Simulation summary

compound; symmetry; system; method; remark; result
perovskite polymorph of SrZrO3; -; (001) film at 0% biaxial strain, space group Pnma, pseudocubic axes a ≤ b; PBEsol on r²SCAN+rVV10 geometries; not checked against measurements; "mean Born effective charge Z*aa of Sr 2.51 e; average Sr Born charge Z* parallel to b 2.45 e; ⟨Z*cc⟩ of Sr 2.51 e; mean Born effective charge Z*aa of Zr 5.94 e; average Zr Born charge Z* parallel to b 5.94 e; ⟨Z*cc⟩ of Zr 5.94 e"
the gas-phase reaction HfCl3 → HfCl2 + Cl; -; -; a collision-limit estimate on r²SCAN-D4//PBE0-D3(BJ) with Lindemann falloff; not checked against measurements; log k upper limit (base 10, k in s⁻¹) at 300 °C and 100 Pa N2 -33.3
dissociative ionization of gas-phase AlCl2(OSiH3) by electron impact to give AlCl(OSiH3)⁺ + Cl + 2e⁻; -; -; B2GP-PLYP-D3(BJ)//ωB97X-D3(BJ); not checked against measurements; thermochemical threshold Eth(0 K) 12.36 eV
[In(CN)(H2O)6]2+ cation in aqueous media; -; "pentagonal bipyramidal, singlet, ligand bound by 1 C; ligand, in any protonation state: cyanide"; B3LYP-D4/C-PCM with 12 explicit outer waters; -; "mean In–C_ligand bond distance 2.204 Å; d_avg(In–OH₂) 2.308 Å; number of hydrogen bonds donated to outer-sphere water molecules 10; count of accepted hydrogen bonds from outer-sphere water 2"
diamond cubic Si; Fd-3m; Br on Si's site, with the pure elements as reservoirs; DFT-HSE06; not checked against measurements; "formation energy with the Fermi level at midgap 3.09 eV; stable charge state q at midgap EF 1 e; defect formation energy ΔHD,q (q = +2, EF = EV) 2.27 eV; defect formation energy ΔHD,q (q = +1, EF = EV) 2.52 eV; defect formation energy ΔHD,q (q = 0, EF = EV) 3.44 eV"
reaction Mo(C6H6)2* + O* → Mo(C6H6)* + cyclo[CH(O)CHCHCHCHCH]* on Mo(110); -; -; RPBE//rev-vdW-DF2; "the path may rise further; only an estimate, as no saddle converged"; activation energy Ea (reference: reactants adsorbed separately) 1.16 eV
Cu(111) (clean surface); -; "reaction Ru(EtCp)2 → C14H17Ru* + H* (by C-H scission; Ru(EtCp)2 = bis(ethylcyclopentadienyl)ruthenium) at a full inhibitor layer of 3-hexyne (bound by hexyne → C6H9* + ½ H2; 2.7 per nm²), less one molecule per cell,, 1.48 nm² cell, gas at 10 Pa"; transition-state theory on optB88-vdW//r²SCAN+rVV10; "not checked against measurements; the inhibitors move aside, over an unknown barrier; with estimated vibrations"; "Arrhenius activation energy of the reaction from the adsorbed state at 250 °C 1.65 eV; log10 of the surface reaction rate constant relative to the adsorbed state, k in s⁻¹, T = 250 °C -2.0; log10 of the reverse rate constant in s⁻¹ at 250 °C 5.2; decadic logarithm of the reaction probability per incident molecule at 250 °C -9.9"
amorphous InZnO_x (In/Zn = 5/1); -; "O atom (bonded to 3 In and 1 Zn; 3.35 Å from the defect) at an O vacancy holding two H (charge 0; as two H on metals; the missing O was bonded to 3 In; nearest metals In at 2.0 Å, In at 2.1 Å, In at 2.3 Å, In at 2.8 Å and In at 3.3 Å)"; DFT-r2SCAN; "such values missed their lab check; a learned potential made the glass; the sign means little, as η is near 1"; "¹⁷O NMR quadrupolar coupling parameter C_Q 2.13 MHz; EFG asymmetry parameter η 0.92"
a-TiO2 substrate with 4.1 OH per nm² after the Ru(PhEt)(Et-chd) precursor has reacted with a surface O-H group to give bound O-Ru(PhEt)(Et-chd·H); -; reaction Ru(PhEt)(Et-chd·H)* + H2 → Ru(Et-chd·H)(H2)* + PhEt (with the co-reactant's H-H bond parted), 1.46 nm² cell; HSE06-D3(BJ)//r²SCAN+rVV10; "not checked against measurements; a lower path may exist; from a constrained structure, not a true saddle; one patch of a glass that a learned potential made; the precursor's own reaction is doubtful"; "activation energy from the adsorbed state 0.39 eV; TS energy relative to separated reactants 0.26 eV"
(101) surface of α-cristobalite SiO2 with a single-silanol density of 4.9 nm⁻²; -; "C atom (in C4H9AlO; bonded to 3 H and C; one of 2 alike) of the adsorbed product of the step O-AlMe(OiPr)* + H → O-AlMe(OCMe2)* + H2 (earlier: AlMe2(OiPr) monomer binds at O-H and loses Me as CH4), coverage 0.61 per nm²"; PBEsol ΔSCF on r²SCAN+rVV10 geometries; "its lab check passed, but had no case like this; the product may have lower forms"; C 1s core-level binding energy (CLBE, from the surface's pre-adsorption vacuum level, aligned to one measured peak) 289.94 eV
superlattice of alternating (001) layers of anatase TiO2 and SnO2; -; 3 and 1 cation planes in turn, stress-free, space group P-4m2, the ideal anatase cell's axes a ≤ b; DFT (LDA); the same calculation in PBEsol on the r2SCAN+rVV10 structure missed its lab check; "electronic contribution to the permittivity along a 6.11; ε^∞_bb 6.11; ε∞ along c 5.59"
gaseous Mo(C6H6); -; name: (benzene)molybdenum; r²SCAN-D4//ωB97X-D3(BJ); not checked against measurements; "ionisation energy (vertical) 5.81 eV; AIE 5.81 eV; electron affinity at the fixed neutral geometry 0.52 eV; AEA 0.59 eV; first VDE of the corresponding monoanion 0.56 eV"
aqueous-phase scission of the Si-C linkage by OH⁻ in the SiF3-CH3 cluster representing an organosilicate low-κ dielectric; -; 6 further explicit waters, etchant at 1 mol/L, associative path; PBE0-D3(BJ)/SMD//B3LYP-D4; this method missed its lab check; "Gibbs free energy of the reactant complex relative to the separated reactants at 25 °C 28.0 kJ mol⁻¹; ΔG_TS1 referenced to the separate reactants (Si–O bond making and H transfer, T = 25 °C) 39.5 kJ mol⁻¹; relative Gibbs energy of the intermediate adduct (25 °C, separated reactants taken as zero) -38.7 kJ mol⁻¹; Gibbs energy of the second transition state relative to the separated reactants (Si-O forms, Si-C breaks and H transfer, 25 °C) 96.3 kJ/mol; G_rel of the product complex (25 °C, reference: infinitely separated reactants) -133.2 kJ mol⁻¹"
the aqueous cleavage of the Si-N bond of Si(OH)3-NH2 (a cluster model of silicon nitride) by HF2⁻ with NH4⁺; -; 3 further explicit waters, etchant at 1 mol/L, its parts already together, associative path; ωB97M-V/SMD//B3LYP-D4; "this method missed its lab check; ωB97M-V's Si-N barriers are far below those from measured etch rates"; "gas-phase electronic energy component of the Gibbs free energy of activation at 25 °C -60.0 kJ mol⁻¹; continuum solvation contribution to ΔG‡ at 25 °C 6.5 kJ mol⁻¹; zero-point vibrational energy (ZPVE) contribution to the Gibbs energy of activation at 25 °C 20.8 kJ mol⁻¹; ΔH_therm contribution to ΔG‡(25 °C) -3.6 kJ mol⁻¹; entropic contribution (−TΔS‡) to the Gibbs free energy of activation at 25 °C 56.7 kJ mol⁻¹"
a free-standing (110) film of 8 cation layers cut from polar orthorhombic (Pca21) Hf0.5Zr0.5O2; -; polar axis c, Hf and Zr in alternate planes, bare; r²SCAN+rVV10; not checked against measurements; "cation-plane spacing d(1–2), numbered from the outermost plane, mean of top and bottom 1.296 Å; cation-plane spacing d(2–3), numbered from the outermost plane, mean of top and bottom 2.226 Å; cation-plane spacing d(3–4), numbered from the outermost plane, mean of top and bottom 1.483 Å; cation-plane spacing d(4–5), numbered from the outermost plane, mean of top and bottom 2.130 Å"
baddeleyite-type HfO2; -; N_{O} center, on the O site with 3 Hf neighbours at a mean 2.08 Å, net spin 1 μB at charge +2 and 0 μB at charge +1, in a metastable form at charge +2; DD-r²SCAN; one charge is never the lowest (negative U); "(+/2+) level relative to the valence band maximum 2.06 eV; (+/2+) level's depth below the conduction band minimum 4.52 eV"
amorphous WO3 with 4.1 OH/nm² (model of the native oxide on W); -; bis(tert-butylimido)bis(dimethylamido)molybdenum adsorbed, 1.46 nm² cell; transition-state theory on rev-vdW-DF2//r²SCAN+rVV10; "not checked against measurements; one patch of a glass that a learned potential made"; "Arrhenius desorption activation energy of the intact molecule at 250 °C 1.04 eV; log10(k_des/s⁻¹) for molecular desorption at 150 °C 9.4; log10(k_des/s⁻¹) for molecular desorption at 250 °C 11.8"
clean amorphous InGaZnO4 surface; -; "surface O atom (bonded to 2 Ga and Zn; 3.1 Å below the surface's top heavy atom)"; HSE06 ΔSCF on r²SCAN+rVV10 geometries; "its lab check passed, but had no case like this; one small patch, and a learned potential made the glass"; "O 1s binding energy (referenced to the vacuum level, calibrated to one measured line) 536.42 eV; ΔBE(O 1s) vs. the substrate peak 0.38 eV"
gaseous InMe2(OSiH3); -; name: dimethyl(siloxo)indium; binary-encounter-Bethe (BEB) theory on Hartree-Fock orbitals with an ωB97M-V threshold; not checked against measurements; "peak total electron-impact ionisation cross-section 15.1 Å²; position of the maximum in the electron ionisation cross-section 76 eV"
CH3CH(CH3)NH on the Si-terminated (111) surface of CoSi2; -; -; RPBE//rev-vdW-DF2; the same calculation in rev-vdW-DF2 missed its lab check; energy of formation from CH4(g), NH3(g) and H2(g) 2.24 eV
clean (110) surface of GaAs; -; reaction P (adatom) + As (top layer) → P (top layer) + As (adatom) (an adatom's exchange into the top layer), 1.35 nm² cell; transition-state theory on HSE06-D3(BJ)//r²SCAN+rVV10; "not checked against measurements; a lower path may exist"; "log10(k/s⁻¹) at 400 °C 7.7; log10(k/s⁻¹) at 550 °C 8.6; log10(k/s⁻¹) at 700 °C 9.2"
gas-phase dissociative ionization e⁻ + Rh(acac)(C2H4)2 → Rh(acac)(C2H4)⁺ + C2H4 + 2 e⁻; -; acac: acetylacetonato; B2GP-PLYP-D3(BJ)//ωB97X-D3(BJ); not checked against measurements; thermochemical threshold Eth(0 K) 9.13 eV
reaction H2* → 2 H* on Al-terminated RuAl(100) precovered with 7.4 Al per nm²; -; 1.07 nm² cell; harmonic transition-state theory on optB88-vdW//rev-vdW-DF2; "the same calculation in rev-vdW-DF2 missed its lab check on clean surfaces' barriers; a stray imaginary mode, so a lower structure may lie near"; "log10(kf/s⁻¹) at 200 °C 2.6; log10(kf/s⁻¹) at 300 °C 3.8; log10(kf/s⁻¹) at 400 °C 4.7"
gaseous W(CO)(NO); -; name: carbonyl(nitrosyl)tungsten; r²SCAN-D4//ωB97X-D3(BJ); "not checked against measurements; a ground state's spin is unsure"; AIE 7.51 eV
gas-phase reaction InH2(SiH3) → InH + SiH4; -; -; ωB97M(2)//PBE0-D3(BJ); not checked against measurements; heat of reaction at 298 K (ΔH, negative if exothermic) 21.6 kJ mol⁻¹
amorphous indium gallium zinc oxide with an atomic ratio of In:Ga:Zn = 5:1:6; -; O atom (bonded to 1 In and 3 Zn at 1.96 to 2.17 Å), defect-free, quenched sample 2; r²SCAN with semicore states; "such values missed their lab check; a learned potential made the glass"; ¹⁷O NMR quadrupolar coupling parameter C_Q -1.18 MHz
amorphous indium gallium zinc oxide with an atomic ratio of In:Ga:Zn = 1:1:2; -; Zn atom (bonded to 4 O at 1.90 to 2.26 Å), defect-free, quenched sample 4; LAK on r²SCAN geometries; "such values missed their lab check; a learned potential made the glass"; ⁶⁷Zn NQCC (C_Q) 38.2 MHz
hydroxylated (0001) surface of α-Al2O3 at a bridging OH coverage of 15.3 nm⁻²; -; band of the Si-O stretch of O bonded to two Al and Si (one mode per cell) at the reacting site after the step O-H* + SiCl4 → O-SiCl3* + HCl, 1.4 nm² cell; rev-vdW-DF2; the product may have lower forms; avg. bond length (stretching bonds) 1.594 Å
TaAs; I41md; -; DFT-r2SCAN; not checked against measurements; bulk Sharvin conductance per unit area in the [001] direction at room temperature 0.0185 ×10¹⁵ S/m²
β-Ga2O3; C2/m; Ta_{Ga} center, octahedral Ga site, charge +2, no free-carrier scattering, 1e20 defects/cm³, averaged over directions; HSE06 (partly with r²SCAN force constants) + T-matrix and Boltzmann transport; "the same calculation in r2SCAN missed its lab check on dopants that give free carriers; the defect's scattering is probably a little low"; LTC at room temperature with the defect modelled solely by changes in interatomic force constants 13.8 W/m·K
ScSi; Cmcm; Si_Sc–V_Sc defect complex; RPBE; "the same calculation in r2SCAN missed its lab check on diffusion in compounds; its lowest form is 2 × Sc vacancy plus Si interstitial"; E_f,eff (300 °C, stoichiometric composition) 4.40 eV
gas-phase reaction Co(acac)(C4H6) → Co(C4H6) + acac; -; C4H6: butadiene, acac: acetylacetonato; r²SCAN-D4//PBE0-D3(BJ); "not checked against measurements; a ground state's spin is unsure"; bond dissociation enthalpy, ΔH_298 436.9 kJ mol⁻¹